First-principles data

Ag₆NbSbSe₆Te₂ (R3m)
functional: DFT-PBEsol
volume: 31.3 Å³/atom